crystal & space group & case & method & remark & result \\
\hline
RuAl (ruthenium aluminide) & Pm$\bar{3}$m & Ar on Ru's site near Ru on Al's site & PBEsol + defect scattering theory & not checked against measurements; it's magnetic in only some functionals & residual resistivity in the dilute limit 17.0 μΩ cm per at.% \\
Al4Ca & I4/mmm & rearranged defect that began as N on Al's site, begun on the 4d Al site & LAK + defect scattering theory & not checked against measurements; a host atom left its site as it relaxed & residual resistivity in the dilute limit (averaged over directions) 46.9 μΩ cm per at.% \\